Relaxed structures from a DFT study of Mo((CH3)3CN)2(N(CH3)2)2 adsorbed on Mo(321) precovered with 5.4 CO per nm²

They can include metastable forms and reference structures, such as a clean host or a free molecule. Learned potentials proposed many of the starting structures, and made any amorphous part.

A slab (C21H30Mo100N4O9), relaxed in rev-vdW-DF2 with the first 45 atoms held:
164
Lattice="13.6343 0 0 -5.9991 12.2436 0 0 0 30" pbc="T T F"
Mo 0 0 6
Mo 2.363 1.36 6
Mo 4.727 2.721 6
Mo 7.09 4.081 6
Mo 9.453 5.442 6
Mo -1.818 6.802 6
Mo 0.545 8.162 6
Mo 2.909 9.523 6
Mo 5.272 10.883 6
Mo 9.271 0.291 6.841
Mo 11.635 1.652 6.841
Mo 0.364 3.012 6.841
Mo 2.727 4.373 6.841
Mo 5.09 5.733 6.841
Mo 7.453 7.093 6.841
Mo -3.818 8.454 6.841
Mo -1.454 9.814 6.841
Mo 0.909 11.175 6.841
Mo 4.908 0.583 7.683
Mo 7.272 1.943 7.683
Mo 9.635 3.304 7.683
Mo -1.636 4.664 7.683
Mo 0.727 6.025 7.683
Mo 3.09 7.385 7.683
Mo 5.454 8.745 7.683
Mo 7.817 10.106 7.683
Mo -3.454 11.466 7.683
Mo 0.545 0.875 8.525
Mo 2.909 2.235 8.525
Mo 5.272 3.595 8.525
Mo 7.635 4.956 8.525
Mo 9.998 6.316 8.525
Mo -1.272 7.677 8.525
Mo 1.091 9.037 8.525
Mo 3.454 10.397 8.525
Mo 5.817 11.758 8.525
Mo 9.817 1.166 9.366
Mo 12.18 2.526 9.366
Mo 0.909 3.887 9.366
Mo 3.272 5.247 9.366
Mo 5.636 6.608 9.366
Mo 7.999 7.968 9.366
Mo -3.272 9.328 9.366
Mo -0.909 10.689 9.366
Mo 1.454 12.049 9.366
Mo 3.098 0.099 10.192
Mo 5.442 1.465 10.236
Mo 7.809 2.819 10.2
Mo 10.181 4.172 10.213
Mo -1.091 5.517 10.156
Mo 1.269 6.894 10.168
Mo 3.631 8.274 10.184
Mo 5.998 9.635 10.201
Mo -5.264 10.996 10.206
Mo -3.078 7.196 11.043
Mo 12.405 0.429 11.071
Mo 1.138 1.789 11.106
Mo 3.465 3.135 11.072
Mo 5.821 4.495 11.069
Mo 8.208 5.868 11.065
Mo -0.723 8.589 11.052
Mo 1.637 9.969 11.064
Mo 4.012 11.338 11.07
Mo 7.988 0.721 11.926
Mo 10.403 2.068 11.89
Mo -0.852 3.401 11.912
Mo 1.524 4.747 11.921
Mo 3.838 6.166 11.886
Mo 6.215 7.504 11.882
Mo 8.582 8.839 11.932
Mo -2.692 10.198 11.87
Mo -0.379 11.597 11.918
Mo -0.549 6.358 12.595
Mo 8.345 3.692 12.708
Mo 10.775 5.065 12.695
Mo 1.789 7.76 12.653
Mo 4.172 9.159 12.693
Mo 6.584 10.521 12.681
Mo -4.581 11.871 12.714
Mo 3.689 0.98 12.841
Mo 6.004 2.359 12.761
Mo 6.326 5.446 13.45
Mo 4.486 12.111 13.545
Mo 12.981 1.157 13.649
Mo 8.759 6.594 13.621
Mo -2.509 8.017 13.629
Mo -0.174 9.361 13.596
Mo 2.137 10.724 13.591
Mo 4.052 4.046 13.675
Mo 1.796 2.662 13.816
Mo 10.822 2.989 14.237
Mo 8.337 1.57 14.3
Mo 1.867 5.724 14.285
Mo 4.185 7.102 14.26
Mo -4.629 9.753 14.265
Mo -0.34 4.258 14.363
C -0.246 7.377 14.408
Mo 6.527 8.399 14.399
Mo -2.204 11.019 14.394
C 7.711 11.571 14.435
Mo 6.132 0.068 14.477
C 9.445 4.559 14.488
C 2.446 8.874 14.48
C 5.032 10.283 14.452
H 6.945 3.867 15.239
C 11.96 1.06 15.377
Mo 4.518 1.943 15.405
O 8.962 5.373 15.366
O 0.209 6.583 15.371
H 6.316 5.631 15.48
C -2.861 7.479 15.526
O 2.814 8.17 15.503
O 5.314 9.74 15.571
O 7.826 10.944 15.558
N 6.79 1.644 15.705
N 4.887 4.06 15.731
H 2.094 0.062 15.753
C 6.267 4.531 15.789
N 2.262 2.161 15.912
C -1.445 3.982 16.04
N -1.343 11.945 15.965
C 7.474 7.761 16.064
H -3.098 9.88 16.199
C 1.797 0.868 16.427
H -0.745 9.135 16.414
H 0.702 0.852 16.529
O 11.594 0.887 16.493
H 9.429 2.168 16.561
H 1.662 4.117 16.59
H 3.119 4.971 16.553
H 4.578 5.975 16.602
O -2.858 7.158 16.645
C 4.197 4.934 16.702
H 6.655 4.644 16.815
H 0.558 10.239 16.84
H 8.44 3.632 16.855
H 2.666 12.208 16.875
C 1.784 3.095 16.963
C 7.358 1.695 17.112
O 11.684 3.915 17.097
O 7.874 7.455 17.115
C -0.441 9.903 17.142
C 8.606 2.597 17.169
C -2.862 10.335 17.196
C -1.487 11.041 17.195
H 0.783 2.776 17.296
H 2.233 0.692 17.425
C 7.856 0.306 17.541
H -3.7 10.975 17.479
H 1.063 11.807 17.507
H 4.403 4.625 17.745
H 2.448 3.093 17.849
H 5.294 1.889 17.857
H -2.829 9.47 17.874
C 6.312 2.245 18.099
H 6.295 3.34 18.104
H -0.367 9.416 18.127
H 9.004 2.613 18.197
C -1.403 11.77 18.543
H 8.257 0.347 18.567
H 3.923 0.395 18.576
H -0.391 12.096 18.795
H 6.528 1.919 19.128
H -1.73 11.071 19.328

A slab (C21H30Mo100N4O9), relaxed in rev-vdW-DF2 with the first 45 atoms held:
164
Lattice="13.6343 0 0 -5.9991 12.2436 0 0 0 30" pbc="T T F"
Mo 0 0 6
Mo 2.363 1.36 6
Mo 4.727 2.721 6
Mo 7.09 4.081 6
Mo 9.453 5.442 6
Mo -1.818 6.802 6
Mo 0.545 8.162 6
Mo 2.909 9.523 6
Mo 5.272 10.883 6
Mo 9.271 0.291 6.841
Mo 11.635 1.652 6.841
Mo 0.364 3.012 6.841
Mo 2.727 4.373 6.841
Mo 5.09 5.733 6.841
Mo 7.453 7.093 6.841
Mo -3.818 8.454 6.841
Mo -1.454 9.814 6.841
Mo 0.909 11.175 6.841
Mo 4.908 0.583 7.683
Mo 7.272 1.943 7.683
Mo 9.635 3.304 7.683
Mo -1.636 4.664 7.683
Mo 0.727 6.025 7.683
Mo 3.09 7.385 7.683
Mo 5.454 8.745 7.683
Mo 7.817 10.106 7.683
Mo -3.454 11.466 7.683
Mo 0.545 0.875 8.525
Mo 2.909 2.235 8.525
Mo 5.272 3.595 8.525
Mo 7.635 4.956 8.525
Mo 9.998 6.316 8.525
Mo -1.272 7.677 8.525
Mo 1.091 9.037 8.525
Mo 3.454 10.397 8.525
Mo 5.817 11.758 8.525
Mo 9.817 1.166 9.366
Mo 12.18 2.526 9.366
Mo 0.909 3.887 9.366
Mo 3.272 5.247 9.366
Mo 5.636 6.608 9.366
Mo 7.999 7.968 9.366
Mo -3.272 9.328 9.366
Mo -0.909 10.689 9.366
Mo 1.454 12.049 9.366
Mo 3.092 0.101 10.188
Mo 5.444 1.466 10.244
Mo 7.793 2.811 10.187
Mo 10.172 4.176 10.184
Mo -1.077 5.526 10.183
Mo 1.275 6.895 10.191
Mo 3.642 8.264 10.192
Mo 5.995 9.632 10.202
Mo -5.276 10.99 10.187
Mo 8.191 5.861 11.032
Mo -0.707 8.571 11.042
Mo 12.398 0.435 11.081
Mo 1.143 1.79 11.079
Mo 3.465 3.122 11.08
Mo 5.812 4.492 11.101
Mo -3.084 7.208 11.059
Mo 1.651 9.965 11.057
Mo 4.011 11.344 11.07
Mo -2.721 10.223 11.812
Mo 10.367 2.08 11.858
Mo -0.869 3.413 11.909
Mo 1.519 4.746 11.943
Mo 3.832 6.114 11.859
Mo 6.213 7.489 11.949
Mo 8.562 8.845 11.905
Mo -0.369 11.586 11.892
Mo 7.977 0.703 11.952
Mo 8.362 3.698 12.678
Mo 10.762 5.062 12.656
Mo -0.515 6.394 12.658
Mo 1.863 7.772 12.708
Mo 4.206 9.212 12.674
Mo 6.605 10.527 12.681
Mo -4.615 11.87 12.691
Mo 3.691 0.969 12.829
Mo 6.009 2.33 12.785
Mo 6.393 5.365 13.519
Mo -2.515 7.989 13.534
Mo -0.238 9.358 13.483
Mo 4.497 12.172 13.543
Mo 13.003 1.207 13.568
Mo 2.17 10.72 13.627
Mo 4.048 4.008 13.719
Mo 8.783 6.684 13.748
Mo 1.785 2.597 13.755
Mo -4.612 9.754 14.234
Mo 10.776 2.782 14.341
Mo -0.449 4.273 14.271
Mo 4.255 7.101 14.299
Mo -2.24 10.968 14.332
Mo 8.339 1.532 14.387
C 9.198 4.638 14.396
Mo 1.77 5.685 14.356
C 0.353 7.594 14.446
C 5.14 10.367 14.41
Mo 6.126 0.009 14.463
C -2.123 6.178 14.479
C 2.935 8.705 14.506
C 7.65 11.676 14.458
Mo 6.375 8.454 14.558
H 6.875 3.89 15.187
Mo 4.522 1.825 15.407
C 8.046 7.33 15.449
O 2.466 9.545 15.361
O 9.508 4.076 15.519
O -1.726 5.509 15.488
O 7.817 10.944 15.504
H 6.109 5.564 15.625
O 0.647 7.005 15.552
O 5.338 9.928 15.599
N 6.795 1.517 15.77
C 11.527 1.558 15.757
N 4.862 3.857 15.832
C 6.191 4.455 15.849
H 2.041 0.08 15.854
N 2.138 2.175 15.852
N -1.381 11.791 15.94
H -3.14 9.607 16.053
C 4.035 7.262 16.296
H -0.981 8.861 16.347
H 1.726 4.225 16.389
O 7.431 7.756 16.43
C 1.715 0.917 16.472
H 0.621 0.867 16.591
H 0.372 3.076 16.6
O 11.819 0.96 16.731
C 1.474 3.197 16.687
H 0.393 9.897 16.71
H 6.673 4.458 16.84
H 3.385 5.022 16.875
H 2.578 11.96 16.932
H 9.344 1.973 16.95
C -0.614 9.628 17.045
C -3.009 10.153 17.031
C 4.161 4.279 17.073
C -1.608 10.812 17.111
C 7.239 1.41 17.22
H -3.852 10.827 17.202
H 0.905 11.496 17.253
H 8.297 3.35 17.355
O 3.895 7.525 17.42
H 2.166 0.821 17.479
C 8.463 2.283 17.532
C 1.679 12.214 17.517
H 3.709 3.422 17.588
H 5.12 1.529 17.82
H 1.714 3.084 17.764
H 4.873 4.742 17.771
H -3.056 9.336 17.769
H -0.529 9.155 18.036
C 6.112 1.895 18.14
H 6.086 2.988 18.172
C -1.547 11.461 18.5
H 3.795 0.095 18.573
H 8.725 2.143 18.593
H 1.926 12.094 18.584
H -0.531 11.745 18.786
H 6.26 1.54 19.171
H -1.902 10.723 19.236

A slab (C21H30Mo100N4O9), relaxed in rev-vdW-DF2 with the first 45 atoms held:
164
Lattice="13.6343 0 0 -5.9991 12.2436 0 0 0 30" pbc="T T F"
Mo 0 0 6
Mo 2.363 1.36 6
Mo 4.727 2.721 6
Mo 7.09 4.081 6
Mo 9.453 5.442 6
Mo -1.818 6.802 6
Mo 0.545 8.162 6
Mo 2.909 9.523 6
Mo 5.272 10.883 6
Mo 9.271 0.291 6.841
Mo 11.635 1.652 6.841
Mo 0.364 3.012 6.841
Mo 2.727 4.373 6.841
Mo 5.09 5.733 6.841
Mo 7.453 7.093 6.841
Mo -3.818 8.454 6.841
Mo -1.454 9.814 6.841
Mo 0.909 11.175 6.841
Mo 4.908 0.583 7.683
Mo 7.272 1.943 7.683
Mo 9.635 3.304 7.683
Mo -1.636 4.664 7.683
Mo 0.727 6.025 7.683
Mo 3.09 7.385 7.683
Mo 5.454 8.745 7.683
Mo 7.817 10.106 7.683
Mo -3.454 11.466 7.683
Mo 0.545 0.875 8.525
Mo 2.909 2.235 8.525
Mo 5.272 3.595 8.525
Mo 7.635 4.956 8.525
Mo 9.998 6.316 8.525
Mo -1.272 7.677 8.525
Mo 1.091 9.037 8.525
Mo 3.454 10.397 8.525
Mo 5.817 11.758 8.525
Mo 9.817 1.166 9.366
Mo 12.18 2.526 9.366
Mo 0.909 3.887 9.366
Mo 3.272 5.247 9.366
Mo 5.636 6.608 9.366
Mo 7.999 7.968 9.366
Mo -3.272 9.328 9.366
Mo -0.909 10.689 9.366
Mo 1.454 12.049 9.366
Mo 3.103 0.098 10.189
Mo 5.441 1.467 10.236
Mo 7.807 2.822 10.2
Mo 10.178 4.174 10.215
Mo -1.091 5.514 10.158
Mo 1.269 6.893 10.161
Mo 3.63 8.272 10.183
Mo 5.996 9.632 10.209
Mo -5.268 10.989 10.211
Mo -0.721 8.586 11.048
Mo 12.4 0.424 11.066
Mo 1.143 1.778 11.102
Mo 3.467 3.134 11.072
Mo 5.821 4.503 11.076
Mo 8.202 5.868 11.058
Mo -3.081 7.191 11.052
Mo 1.634 9.973 11.056
Mo 4.016 11.339 11.062
Mo 7.985 0.736 11.92
Mo 10.396 2.077 11.879
Mo -0.851 3.385 11.91
Mo 1.523 4.739 11.912
Mo 3.831 6.162 11.881
Mo 6.221 7.516 11.927
Mo 8.59 8.832 11.896
Mo -2.694 10.189 11.88
Mo -0.381 11.597 11.917
Mo -0.535 6.341 12.595
Mo 1.783 7.754 12.639
Mo 8.345 3.723 12.714
Mo 10.786 5.059 12.707
Mo 4.145 9.167 12.681
Mo 6.586 10.495 12.721
Mo -4.569 11.896 12.716
Mo 3.696 0.978 12.842
Mo 6.009 2.372 12.759
Mo 6.325 5.477 13.469
Mo 4.473 12.141 13.52
Mo 12.982 1.125 13.644
Mo -2.418 7.981 13.637
Mo -0.152 9.379 13.582
Mo 2.144 10.742 13.579
Mo 4.053 4.034 13.68
Mo 1.814 2.645 13.832
Mo 8.78 6.635 13.758
Mo 10.829 2.977 14.228
Mo 4.142 7.091 14.245
Mo -4.619 9.658 14.237
Mo 8.338 1.587 14.299
Mo -0.318 4.203 14.349
Mo 1.842 5.681 14.291
C -0.189 7.378 14.397
Mo -2.194 10.996 14.407
C 7.728 11.484 14.408
Mo 6.139 0.086 14.471
C 9.464 4.55 14.501
Mo 6.338 8.523 14.514
C 2.438 8.87 14.45
C 4.954 10.329 14.451
H 6.951 3.9 15.26
C 8.197 7.934 15.307
C 11.963 1.004 15.371
Mo 4.526 1.944 15.413
O 8.989 5.33 15.416
O 0.281 6.649 15.393
H 6.31 5.659 15.51
O 2.805 8.188 15.488
O 7.81 10.862 15.541
C -2.67 7.41 15.552
O 5.143 9.817 15.616
H 2.084 0.019 15.704
N 6.802 1.651 15.714
N 4.888 4.071 15.733
C 6.263 4.555 15.809
N 2.277 2.113 15.919
C -1.401 3.92 16.041
N -1.318 11.953 15.957
H -3.026 9.839 16.124
O 7.468 7.912 16.338
C 1.794 0.812 16.396
H -0.669 9.142 16.399
H 0.698 0.806 16.488
O 11.586 0.835 16.483
H 3.097 4.962 16.525
H 9.434 2.18 16.571
H 1.677 4.052 16.648
H 4.544 5.986 16.596
C 4.174 4.941 16.691
O -2.64 7.068 16.662
H 6.641 4.661 16.839
H 0.609 10.274 16.821
H 8.437 3.638 16.863
H 2.659 12.2 16.871
C 1.812 3.026 16.997
C 7.367 1.698 17.121
O 11.735 3.846 17.101
C -0.382 9.919 17.125
C -2.813 10.296 17.13
C 8.61 2.605 17.18
C -1.455 11.034 17.173
H 0.82 2.694 17.345
H 2.218 0.606 17.394
H -3.675 10.906 17.407
C 7.869 0.313 17.553
H 1.071 11.819 17.556
H 4.366 4.637 17.739
H -2.773 9.417 17.789
H 5.301 1.873 17.866
H 2.495 3.009 17.869
C 6.316 2.241 18.107
H 6.287 3.336 18.11
H -0.298 9.435 18.111
H 9.008 2.625 18.207
C -1.413 11.749 18.529
H 3.897 0.363 18.555
H 8.298 0.368 18.567
H -0.413 12.09 18.808
H 6.534 1.918 19.136
H -1.746 11.037 19.3

A slab (C21H30Mo100N4O9), relaxed in rev-vdW-DF2 with the first 45 atoms held:
164
Lattice="13.6343 0 0 -5.9991 12.2436 0 0 0 30" pbc="T T F"
Mo 0 0 6
Mo 2.363 1.36 6
Mo 4.727 2.721 6
Mo 7.09 4.081 6
Mo 9.453 5.442 6
Mo -1.818 6.802 6
Mo 0.545 8.162 6
Mo 2.909 9.523 6
Mo 5.272 10.883 6
Mo 9.271 0.291 6.841
Mo 11.635 1.652 6.841
Mo 0.364 3.012 6.841
Mo 2.727 4.373 6.841
Mo 5.09 5.733 6.841
Mo 7.453 7.093 6.841
Mo -3.818 8.454 6.841
Mo -1.454 9.814 6.841
Mo 0.909 11.175 6.841
Mo 4.908 0.583 7.683
Mo 7.272 1.943 7.683
Mo 9.635 3.304 7.683
Mo -1.636 4.664 7.683
Mo 0.727 6.025 7.683
Mo 3.09 7.385 7.683
Mo 5.454 8.745 7.683
Mo 7.817 10.106 7.683
Mo -3.454 11.466 7.683
Mo 0.545 0.875 8.525
Mo 2.909 2.235 8.525
Mo 5.272 3.595 8.525
Mo 7.635 4.956 8.525
Mo 9.998 6.316 8.525
Mo -1.272 7.677 8.525
Mo 1.091 9.037 8.525
Mo 3.454 10.397 8.525
Mo 5.817 11.758 8.525
Mo 9.817 1.166 9.366
Mo 12.18 2.526 9.366
Mo 0.909 3.887 9.366
Mo 3.272 5.247 9.366
Mo 5.636 6.608 9.366
Mo 7.999 7.968 9.366
Mo -3.272 9.328 9.366
Mo -0.909 10.689 9.366
Mo 1.454 12.049 9.366
Mo 3.092 0.101 10.189
Mo 5.444 1.466 10.244
Mo 7.793 2.811 10.187
Mo 10.172 4.177 10.184
Mo -1.077 5.526 10.183
Mo 1.275 6.895 10.191
Mo 3.642 8.264 10.192
Mo 5.995 9.632 10.202
Mo -5.276 10.991 10.187
Mo 8.191 5.861 11.032
Mo -0.707 8.571 11.043
Mo 12.398 0.435 11.081
Mo 1.143 1.79 11.079
Mo 3.465 3.122 11.079
Mo 5.811 4.492 11.101
Mo -3.084 7.208 11.059
Mo 1.651 9.966 11.057
Mo 4.011 11.344 11.07
Mo -2.721 10.223 11.812
Mo 10.367 2.08 11.858
Mo -0.87 3.413 11.908
Mo 1.518 4.746 11.942
Mo 3.832 6.114 11.859
Mo 6.212 7.489 11.949
Mo 8.562 8.845 11.905
Mo -0.369 11.586 11.893
Mo 7.977 0.703 11.952
Mo 8.361 3.698 12.678
Mo 10.761 5.062 12.656
Mo -0.515 6.394 12.657
Mo 1.864 7.773 12.707
Mo 4.206 9.212 12.674
Mo 6.605 10.526 12.681
Mo -4.615 11.87 12.692
Mo 3.691 0.969 12.829
Mo 6.008 2.33 12.785
Mo 6.392 5.365 13.52
Mo -2.516 7.989 13.534
Mo -0.238 9.357 13.483
Mo 4.497 12.173 13.543
Mo 13.002 1.207 13.568
Mo 2.169 10.721 13.627
Mo 4.046 4.007 13.718
Mo 8.781 6.685 13.748
Mo 1.783 2.595 13.755
Mo -4.612 9.754 14.233
Mo 10.774 2.782 14.343
Mo -0.451 4.272 14.271
Mo 4.254 7.102 14.299
Mo -2.239 10.969 14.333
Mo 8.339 1.533 14.386
C 9.193 4.639 14.396
Mo 1.77 5.684 14.354
C 0.356 7.59 14.443
C 5.139 10.368 14.41
Mo 6.128 0.011 14.463
C -2.123 6.177 14.478
C 2.935 8.707 14.505
C 7.65 11.676 14.459
Mo 6.373 8.455 14.559
H 6.872 3.891 15.206
Mo 4.52 1.826 15.406
C 8.044 7.331 15.449
O 2.467 9.547 15.361
O 9.504 4.075 15.518
O -1.727 5.508 15.489
O 7.816 10.943 15.504
H 6.096 5.57 15.615
O 0.649 7.004 15.551
O 5.336 9.929 15.599
N 6.793 1.525 15.768
C 11.517 1.554 15.76
N 4.851 3.86 15.83
H 2.043 0.076 15.854
N 2.128 2.172 15.852
C 6.178 4.461 15.853
N -1.376 11.79 15.94
H -3.136 9.61 16.054
C 4.03 7.263 16.295
H -0.958 8.88 16.315
H 1.701 4.22 16.388
O 7.43 7.757 16.43
C 1.715 0.912 16.473
H 0.622 0.856 16.598
H 0.354 3.062 16.596
O 11.808 0.954 16.733
C 1.455 3.19 16.685
H 0.41 9.905 16.732
H 6.648 4.483 16.85
H 3.363 5.021 16.861
H 2.596 11.994 16.943
H 9.334 2.01 16.971
C -0.604 9.629 17.039
C -3 10.152 17.034
C 4.141 4.281 17.066
C -1.599 10.812 17.111
C 7.232 1.425 17.22
H -3.842 10.826 17.21
H 0.926 11.507 17.244
H 8.268 3.376 17.355
O 3.888 7.525 17.419
H 2.172 0.819 17.479
C 8.443 2.313 17.541
C 1.688 12.235 17.518
H 3.688 3.423 17.579
H 5.107 1.521 17.806
H 1.694 3.079 17.763
H 4.845 4.748 17.768
H -3.045 9.332 17.769
H -0.542 9.133 18.02
C 6.094 1.898 18.132
H 6.057 2.991 18.163
C -1.532 11.455 18.503
H 3.806 0.085 18.584
H 8.693 2.182 18.606
H 1.924 12.116 18.588
H -0.516 11.741 18.784
H 6.237 1.545 19.164
H -1.88 10.712 19.237

A slab (C21H30Mo100N4O9), relaxed in rev-vdW-DF2 with the first 45 atoms held:
164
Lattice="13.6343 0 0 -5.9991 12.2436 0 0 0 30" pbc="T T F"
Mo 0 0 6
Mo 2.363 1.36 6
Mo 4.727 2.721 6
Mo 7.09 4.081 6
Mo 9.453 5.442 6
Mo -1.818 6.802 6
Mo 0.545 8.162 6
Mo 2.909 9.523 6
Mo 5.272 10.883 6
Mo 9.271 0.291 6.841
Mo 11.635 1.652 6.841
Mo 0.364 3.012 6.841
Mo 2.727 4.373 6.841
Mo 5.09 5.733 6.841
Mo 7.453 7.093 6.841
Mo -3.818 8.454 6.841
Mo -1.454 9.814 6.841
Mo 0.909 11.175 6.841
Mo 4.908 0.583 7.683
Mo 7.272 1.943 7.683
Mo 9.635 3.304 7.683
Mo -1.636 4.664 7.683
Mo 0.727 6.025 7.683
Mo 3.09 7.385 7.683
Mo 5.454 8.745 7.683
Mo 7.817 10.106 7.683
Mo -3.454 11.466 7.683
Mo 0.545 0.875 8.525
Mo 2.909 2.235 8.525
Mo 5.272 3.595 8.525
Mo 7.635 4.956 8.525
Mo 9.998 6.316 8.525
Mo -1.272 7.677 8.525
Mo 1.091 9.037 8.525
Mo 3.454 10.397 8.525
Mo 5.817 11.758 8.525
Mo 9.817 1.166 9.366
Mo 12.18 2.526 9.366
Mo 0.909 3.887 9.366
Mo 3.272 5.247 9.366
Mo 5.636 6.608 9.366
Mo 7.999 7.968 9.366
Mo -3.272 9.328 9.366
Mo -0.909 10.689 9.366
Mo 1.454 12.049 9.366
Mo 3.102 0.105 10.191
Mo 5.456 1.449 10.221
Mo 7.827 2.809 10.204
Mo 10.175 4.17 10.211
Mo -1.095 5.533 10.159
Mo 1.272 6.911 10.188
Mo 3.641 8.272 10.231
Mo 6.007 9.628 10.178
Mo -5.261 10.996 10.222
Mo 12.39 0.418 11.021
Mo 5.829 4.479 11.003
Mo -3.085 7.198 10.993
Mo 1.1 1.795 11.101
Mo 3.492 3.146 11.066
Mo 8.2 5.851 11.069
Mo -0.707 8.595 11.077
Mo 1.649 9.938 11.055
Mo 3.995 11.312 11.107
Mo 7.996 0.706 11.91
Mo 10.412 2.051 11.925
Mo -0.906 3.433 11.907
Mo 1.492 4.785 11.893
Mo 3.852 6.171 11.884
Mo 6.217 7.49 11.901
Mo 8.556 8.89 11.896
Mo -2.702 10.199 11.908
Mo -0.335 11.59 11.938
Mo -0.559 6.39 12.605
Mo 3.642 0.958 12.731
Mo 8.374 3.679 12.741
Mo 10.793 5.061 12.735
Mo 4.319 9.157 12.743
Mo 6.558 10.524 12.729
Mo -4.629 11.882 12.736
Mo 6.065 2.358 12.75
Mo 1.855 7.81 12.774
Mo 1.634 2.708 13.525
Mo 4.039 3.954 13.519
Mo 6.286 5.341 13.539
Mo 8.759 6.641 13.526
Mo -2.633 8.057 13.531
Mo 4.539 12.232 13.491
Mo -0.198 9.285 13.615
Mo 12.956 1.275 13.68
Mo 2.169 10.72 13.707
Mo 8.579 1.437 14.296
Mo 1.956 5.686 14.255
Mo 6.741 8.226 14.301
Mo -2.193 10.948 14.315
Mo -0.339 4.264 14.379
C 9.301 4.815 14.449
C 0.191 7.243 14.362
Mo 5.849 0.238 14.507
C 4.494 2.112 14.456
Mo 10.648 3.025 14.513
Mo 4.123 7.046 14.493
C 2.981 9.015 14.523
Mo 8.776 9.751 14.48
C 7.482 11.62 14.452
C -2.848 8.951 15.239
C -0.968 2.339 15.289
C 6.102 6.221 15.265
C 1.836 11.771 15.298
O 0.294 6.378 15.399
O 4.849 1.664 15.623
O 9.561 4.365 15.643
O 7.797 11.15 15.626
O 3.177 8.46 15.668
O -3.171 9.893 16.048
H 2.472 0.341 16.052
O 7.53 0.475 16.1
O -1.334 3.232 16.136
O 5.787 7.15 16.084
H 11.839 0.128 16.761
H 8.833 7.902 16.934
H 6.086 9.855 16.899
H 1.066 0.907 17.012
C 2.149 0.749 17.055
H 2.681 1.716 17.159
H -1.651 11.513 17.235
H 10.254 0.074 17.593
H 4.461 9.782 17.639
C 11.345 0.138 17.743
H 8.688 6.301 17.7
H -2.35 7.966 17.773
C 8.573 7.383 17.872
C 5.537 9.879 17.853
H 7.522 7.598 18.103
N -3.495 12.083 18.106
H 11.577 1.093 18.237
C -2.066 11.883 18.205
H 4.454 0.59 18.426
H 5.852 9.015 18.456
H -2.578 6.394 18.584
C 5.83 11.191 18.591
C -2.682 7.484 18.703
N 7.249 11.348 18.826
C 9.489 7.851 19.014
H -1.817 11.147 18.982
N -4.24 9.283 19.18
Mo -4.715 10.981 19.256
H -2.022 7.813 19.52
H 4.031 11.085 19.816
C 5.117 11.196 19.956
H 9.106 6.087 20.236
C 9.047 7.182 20.329
H 5.308 12.139 20.488
H 8.01 7.461 20.568
H 5.48 10.364 20.577
H 0.216 0.916 20.963
N -4.477 11.512 21.142
H 9.694 7.497 21.16
C 0.809 0.395 21.724
H -3.176 9.944 21.67
C -3.692 10.793 22.13
H 1.519 1.119 22.166
H 0.129 0.059 22.532
H -2.935 11.458 22.588
H -4.337 10.416 22.95
